Calculated properties

1. wurtzite AlN (space group No. 186), Pd dopant on an Al site (Pd_{Al}), net spin 1 μB at charge -2 and 0 μB at charge -3: HISS (remark: this method missed its lab check) (2-/3-) charge transition level above the VBM 5.15 eV, (2-/3-) charge transition level below the CBM 1.47 eV
2. amorphous Zr2Al2O7 with one added Ag atom, mean over cells' lowest sites: PBEsol on r2SCAN geometries (remark: not checked against measurements; a learned potential made the glass; charge or spin leaves the guest in some cells) (+/-) charge transition level above the VBM 2.93 eV